DFT results

Crystal; Case; Functional; Remark; Result
amorphous In-Ga-Zn oxide (In:Ga:Zn = 1:3:2); "O atom (bonded to 1 In, 1 Ga and 2 Zn; 3.84 Å from the defect) at an O vacancy (charge +2; the missing O was bonded to 2 In, 1 Ga and 1 Zn; nearest metals Zn at 2.2 Å, In at 2.3 Å, In at 2.3 Å, Ga at 2.9 Å and Ga at 3.2 Å)"; HSE06 on r2SCAN geometries; "such values missed their lab check; a learned potential made the glass"; quadrupole coupling C_Q of ¹⁷O -2.69 MHz
amorphous In-Zn oxide (In:Zn = 1:2); "O atom (bonded to 1 In and 3 Zn; 2.78 Å from the defect) at interstitial H (charge -1; as H on metal; nearest metals In at 1.8 Å, Zn at 1.9 Å, Zn at 2.1 Å, In at 2.9 Å and In at 2.9 Å)"; LAK on r2SCAN geometries; "such values missed their lab check; a learned potential made the glass; usually not the lowest form at this charge"; quadrupole coupling C_Q of ¹⁷O 4.26 MHz
a-In-Ga-O (cation ratio In:Ga = 1:1); "O atom (bonded to 3 In and 1 Ga; 3.24 Å from the defect) at an O vacancy holding one H (charge -1; as H on metal; the missing O was bonded to 2 In and 2 Ga; nearest metals Ga at 1.9 Å, In at 2.1 Å, In at 2.2 Å, Ga at 2.3 Å and Ga at 3.6 Å)"; LAK on r2SCAN geometries; "such values missed their lab check; a learned potential made the glass; metals trap two of the electrons, and in HSE06 such forms are almost never as stable as charge +1"; quadrupole coupling C_Q of ¹⁷O -3.71 MHz
a-In-Ga-O (cation ratio In:Ga = 1:5); "O atom (neighbours Ga at 1.93 Å (which has 4 O), Ga at 1.99 Å (4 O), In at 2.19 Å (5 O), In at 2.36 Å (6 O); 2.33 Å from the defect) at an O vacancy holding one H (charge +1; as H on metal; the missing O was bonded to 1 In and 2 Ga; nearest metals Ga at 1.9 Å, Ga at 2.1 Å, In at 2.2 Å, Ga at 3.6 Å and Ga at 3.6 Å)"; DFT-r2SCAN; "such values missed their lab check; a learned potential made the glass"; "quadrupole coupling C_Q of ¹⁷O 3.34 MHz; field-gradient asymmetry η 0.52"
a-In–Ga–Zn–O with cation ratio In:Ga:Zn = 3:2:1; "O atom (bonded to 4 In; 3.24 Å from the defect) at interstitial H (charge +1; as a hydroxyl; nearest metals Ga at 2.4 Å, Ga at 2.6 Å, Ga at 2.6 Å, In at 2.6 Å and In at 2.9 Å)"; HSE06 on r2SCAN geometries; "such values missed their lab check; a learned potential made the glass"; quadrupole coupling C_Q of ¹⁷O 3.85 MHz
a-In–Ga–Zn–O with cation ratio In:Ga:Zn = 1:4:1; "O atom (bonded to 1 In and 2 Ga; 3.86 Å from the defect) at interstitial H (charge -1; as H on metal; nearest metals Ga at 1.8 Å, In at 1.9 Å, Ga at 2.8 Å, Ga at 3.0 Å and Zn at 3.2 Å)"; LAK on r2SCAN geometries; "such values missed their lab check; a learned potential made the glass; usually not the lowest form at this charge"; quadrupole coupling C_Q of ¹⁷O 6.08 MHz
amorphous form of InGaZnO4; "O atom (bonded to 1 In, 1 Ga and 1 Zn; to 1 In, 1 Ga and 2 Zn without the defect; 3.57 Å from the defect) at an O vacancy holding two H (charge 0; as one H on metal and a hydroxyl; the missing O was bonded to 3 In; nearest metals In at 2.0 Å, In at 2.2 Å, In at 2.3 Å, Zn at 3.0 Å and In at 3.2 Å)"; HSE06 on r2SCAN geometries; "such values missed their lab check; a learned potential made the glass; includes a lasting rearrangement of the glass"; quadrupole coupling C_Q of ¹⁷O 5.81 MHz
amorphous Ga-Zn oxide (Ga:Zn = 2:1); "O atom (bonded to 2 Ga and 1 Zn; 3.51 Å from the defect) at an O vacancy (charge +2; the missing O was bonded to 3 Ga; nearest metals Ga at 2.5 Å, Ga at 3.3 Å, Zn at 3.3 Å, Zn at 3.4 Å and Ga at 3.5 Å)"; LAK on r2SCAN geometries; "such values missed their lab check; a learned potential made the glass; includes a lasting rearrangement of the glass"; quadrupole coupling C_Q of ¹⁷O 5.53 MHz
a-In-Ga-O (cation ratio In:Ga = 1:2); "O atom (bonded to 2 In and 1 Ga; 3.96 Å from the defect) at an O vacancy (charge +2; the missing O was bonded to 2 In and 1 Ga; nearest metals In at 1.6 Å, Ga at 2.6 Å, In at 2.6 Å, Ga at 3.1 Å and Ga at 3.6 Å)"; HSE06 on r2SCAN geometries; "such values missed their lab check; a learned potential made the glass; includes a lasting rearrangement of the glass"; quadrupole coupling C_Q of ¹⁷O 4.42 MHz
a-Ga-Zn-O (cation ratio Ga:Zn = 5:1); O atom (bonded to 3 Ga at 1.82 to 1.92 Å) (the higher in coupling of 2 such), pristine, quenched model 4; DFT-r2SCAN; "such values missed their lab check; a learned potential made the glass"; "quadrupole coupling C_Q of ¹⁷O 5.71 MHz; field-gradient asymmetry η 0.17"
a-In–Ga–Zn–O with cation ratio In:Ga:Zn = 2:1:3; O atom (bonded to 2 In and 1 Ga at 1.89 to 2.30 Å), pristine, quenched model 3; HSE06 on r2SCAN geometries; "such values missed their lab check; a learned potential made the glass"; quadrupole coupling C_Q of ¹⁷O 5.26 MHz
amorphous In-Zn oxide (In:Zn = 1:5); "O atom (bonded to 4 Zn; 2.73 Å from the defect) at an O vacancy holding two H (charge 0; as two H on metals; the missing O was bonded to 4 Zn; nearest metals Zn at 1.9 Å, Zn at 1.9 Å, Zn at 2.3 Å, Zn at 2.4 Å and Zn at 3.1 Å)"; HSE06 on r2SCAN geometries; "such values missed their lab check; a learned potential made the glass"; quadrupole coupling C_Q of ¹⁷O -3.01 MHz
amorphous Ga-Zn oxide (Ga:Zn = 1:2); "O atom (bonded to 2 Ga and 1 Zn; 3.33 Å from the defect) at an O vacancy holding one H (charge -1; as H on metal; the missing O was bonded to 4 Zn; nearest metals Zn at 1.8 Å, Zn at 1.8 Å, Zn at 2.0 Å, Zn at 2.2 Å and Ga at 3.1 Å)"; LAK on r2SCAN geometries; "such values missed their lab check; a learned potential made the glass; it may ionize in a larger cell; metals trap two of the electrons, and in HSE06 such forms are almost never as stable as charge +1"; quadrupole coupling C_Q of ¹⁷O 4.82 MHz
amorphous Ga2O3; "O atom (bonded to 3 Ga; to 4 Ga without the defect; 3.26 Å from the defect) at an O vacancy (charge +2; the missing O was bonded to 3 Ga; nearest metals Ga at 1.6 Å, Ga at 2.1 Å, Ga at 2.2 Å, Ga at 3.1 Å and Ga at 3.3 Å)"; HSE06 on r2SCAN geometries; "such values missed their lab check; a learned potential made the glass; includes a lasting rearrangement of the glass"; quadrupole coupling C_Q of ¹⁷O -3.56 MHz
a-In–Ga–Zn–O with cation ratio In:Ga:Zn = 10:1:1; "O atom (bonded to 4 In; 3.90 Å from the defect) at interstitial H (charge -1; as a hydroxyl; nearest metals In at 2.4 Å, In at 2.5 Å, In at 2.7 Å, In at 2.9 Å and Ga at 3.2 Å)"; DFT-r2SCAN; "such values missed their lab check; a learned potential made the glass; it may ionize in a larger cell; metals trap two of the electrons, and in HSE06 such forms are almost never as stable as charge +1; includes a lasting rearrangement of the glass"; "quadrupole coupling C_Q of ¹⁷O -2.17 MHz; field-gradient asymmetry η 0.76"
a-In–Ga–Zn–O with cation ratio In:Ga:Zn = 4:2:3; "O atom (neighbours Ga at 1.93 Å (which has 3 O), Zn at 2.06 Å (5 O), In at 2.11 Å (6 O), In at 2.30 Å (6 O); 3.07 Å from the defect) at an O vacancy (charge 0; the missing O was bonded to 1 In, 1 Ga and 1 Zn; nearest metals Ga at 1.7 Å, Zn at 1.9 Å, In at 2.4 Å, Zn at 3.0 Å and Zn at 3.5 Å)"; DFT-r2SCAN; "such values missed their lab check; a learned potential made the glass"; "quadrupole coupling C_Q of ¹⁷O -2.14 MHz; field-gradient asymmetry η 0.68"
a-In–Ga–Zn–O with cation ratio In:Ga:Zn = 2:1:2; "O atom (bonded to 1 In and 2 Ga; 2.92 Å from the defect) at an O vacancy (charge +2; the missing O was bonded to 2 In and 1 Zn; nearest metals In at 2.2 Å, In at 2.3 Å, Zn at 2.5 Å, Zn at 2.9 Å and Ga at 3.5 Å)"; DFT-r2SCAN; "such values missed their lab check; a learned potential made the glass"; "quadrupole coupling C_Q of ¹⁷O 5.12 MHz; field-gradient asymmetry η 0.44"
a-In–Ga–Zn–O with cation ratio In:Ga:Zn = 2:3:1; O atom (bonded to 1 In, 1 Ga and 1 Zn at 1.91 to 2.14 Å), pristine, quenched model 7; HSE06 on r2SCAN geometries; "such values missed their lab check; a learned potential made the glass"; quadrupole coupling C_Q of ¹⁷O 3.11 MHz
a-In-Zn-O (cation ratio In:Zn = 5:1); O atom (bonded to 4 In at 2.18 to 2.31 Å), pristine, quenched model 4; DFT-r2SCAN; "such values missed their lab check; a learned potential made the glass"; "quadrupole coupling C_Q of ¹⁷O -0.96 MHz; field-gradient asymmetry η 0.70"
a-Ga-Zn-O (cation ratio Ga:Zn = 1:5); "O atom (bonded to 1 Ga and 3 Zn; to 3 Zn without the defect; 3.78 Å from the defect) at interstitial H (charge -1; as a hydroxyl; nearest metals Zn at 2.4 Å, Zn at 2.5 Å, Zn at 2.6 Å, Zn at 2.6 Å and Zn at 2.8 Å)"; DFT-r2SCAN; "such values missed their lab check; a learned potential made the glass; it may ionize in a larger cell; metals trap two of the electrons, and in HSE06 such forms are almost never as stable as charge +1; includes a lasting rearrangement of the glass"; "quadrupole coupling C_Q of ¹⁷O -2.53 MHz; field-gradient asymmetry η 0.60"
a-In–Ga–Zn–O with cation ratio In:Ga:Zn = 4:1:1; "O atom (bonded to 3 In and 1 Ga; to 2 In and 2 Ga without the defect; 2.36 Å from the defect) at an O vacancy (charge +2; the missing O was bonded to 3 In; nearest metals In at 2.3 Å, In at 2.5 Å, In at 2.8 Å, In at 3.0 Å and In at 3.1 Å)"; LAK on r2SCAN geometries; "such values missed their lab check; a learned potential made the glass"; quadrupole coupling C_Q of ¹⁷O 3.29 MHz
a-In–Ga–Zn–O with cation ratio In:Ga:Zn = 5:1:6; O atom (bonded to 2 In and 2 Zn at 1.96 to 2.29 Å), pristine, quenched model 6; DFT-r2SCAN; "such values missed their lab check; a learned potential made the glass"; "quadrupole coupling C_Q of ¹⁷O -2.31 MHz; field-gradient asymmetry η 0.33"
a-In-Zn-O (cation ratio In:Zn = 1:3); "O atom (bonded to 2 In and 2 Zn; 3.32 Å from the defect) at interstitial H (charge +1; as a hydroxyl; nearest metals Zn at 2.3 Å, Zn at 2.5 Å, In at 2.8 Å, In at 2.8 Å and In at 3.0 Å)"; HSE06 on r2SCAN geometries; "such values missed their lab check; a learned potential made the glass; includes a lasting rearrangement of the glass"; quadrupole coupling C_Q of ¹⁷O 1.63 MHz
a-Ga-Zn-O (cation ratio Ga:Zn = 1:1); "O atom (bonded to 1 Ga and 3 Zn; 2.94 Å from the defect) at interstitial H (charge -1; as a hydroxyl; nearest metals Ga at 2.5 Å, Ga at 2.6 Å, Zn at 2.6 Å, Zn at 2.9 Å and Zn at 3.4 Å)"; DFT-r2SCAN; "such values missed their lab check; a learned potential made the glass; metals trap two of the electrons; includes a lasting rearrangement of the glass"; "quadrupole coupling C_Q of ¹⁷O 3.01 MHz; field-gradient asymmetry η 0.78"